First-principles data

Q: What does r2SCAN give for MnAuZn$_2$ [I4/mmm]?
A: The field gradient Vzz (Mn) is 3.25 ×10²¹ V/m², the field gradient's asymmetry (Mn) is 0.00, the quadrupole coupling size (Mn) is 25.9 MHz, the highest NQR line (Mn) is 7.78 MHz, the field gradient Vzz (Zn) is -0.20 ×10²¹ V/m² and the field gradient's asymmetry (Zn) is 0.00.

Task: estimate the r2SCAN result for Ce$_2$BiCuS$_5$ [Pnma].
Answer: magnetic moment 0.22 μB/atom